The (001) surface of LaRhAl2 (Cmcm) (10.9 Å film) was studied in v2-sregTM, where its workfunction equals 3.95 eV.
Al2Ga3InP6 (C2) was studied in hybrid DFT (HSE06), where its V/N equals 21.2 Å³/atom.
Within DFT (r2SCAN), substitutional Ti on the Y site (Ti(Y)) in Ga9ScY2 (P4/mmm) (1/4 substitution) is found to have a density of electronic states g(E) within roughly 0.4 eV on either side of the Fermi level of 0.365 states/eV per atom.
Within DFT (PBEsol), Sn4In2NiSc2 (Cmmm) is found to have a density of electronic states g(E) within roughly 0.2 eV on either side of the Fermi level of 0.535 states/eV per atom.
A (001) slab of Al2Cu3Au2 (approximately 13 Å thick, indexed in the ordered unit cell, with In on the outermost Al sites) was studied in TASK, where its workfunction equals 4.11 eV.
A (110)-oriented surface of ordered Mg0.5Zn0.5S (I-42d) (slab thickness = 5.9 Å) was studied in r2SCAN+D4, where its surface energy equals 0.73 J/m2.
Substitutional Zn on the Ni site (Zn(Ni)) (next to 8 Ni and 4 V) in Ni5V4 (I4/mmm) (1/15 substitution) was studied in DFT (r2SCAN), where its density of electronic states g(E) within roughly 0.4 eV on either side of the Fermi level equals 1.089 states/eV per atom.
A neutral Ca-on-Au antisite in CaAuZn2Ge (I4mm) (25-atom cell, from the pure elements) was studied in DFT (r2SCAN), where its E_f equals 2.15 eV.
Within r2SCAN-L, a neutral vacancy on the O sublattice (V(O)) (site 2 of 3) in RhPO5 (C2/c) (28-atom supercell) is found to have a density of electronic states g(E) within roughly 0.4 eV on either side of the Fermi level of 0.408 states/eV per atom, a net spin magnetic moment per cell of 0.031 Bohr magnetons and a largest atomic spin magnetic moment of 0.026 Bohr magnetons.
TaNb6MoC4 (P3m1) was studied in SG4, where its density of electronic states g(E) within roughly 0.4 eV on either side of the Fermi level equals 0.453 states/eV per atom.
Within DFT (PBEsol), a (100)-oriented surface of ordered Ga0.6Al0.4P (C2) (slab thickness = 17.2 Å) is found to have a surface energy of 1.34 J/m2.
The (11-20) surface of Co2AgAl (P-6m2) (4.0 Å film) was studied in DFT (PBEsol) (remark: doubtful), where its spin polarization near EF equals -52.44 %.